First-principles data

When MgCdZn2S4 [#6] is calculated with PBE, the ⟨d_NN⟩ (S site, 4-fold coordination) is 2.438 angstrom.